[PBE] TaNbP2 (Pmm2), Pmm2 order with 38% unlike pairs: density of states within about 0.4 eV of the Fermi energy = 0.224 states/eV per atom, energy difference ΔE with respect to the Pmm2 arrangement having 25% dissimilar-atom pairs = -0.455 meV/atom